DFT results

When an O atom (bonded to 1 In and 2 Ga; 3.36 Å from the defect) at interstitial H (charge -1; as H on metal; nearest metals Ga at 1.7 Å, Ga at 2.0 Å, Zn at 2.9 Å, Ga at 2.9 Å and Ga at 3.4 Å) in low-density a-InGaZnO<sub>4</sub> model with ρ = 5.53 g·cm⁻³ is calculated with LAK on r2SCAN geometries (remark: such values missed their lab check; a learned potential made the glass; usually not the lowest form at this charge; includes a lasting rearrangement of the glass), the nuclear quadrupole coupling constant C_Q of ¹⁷O is 4.37 MHz.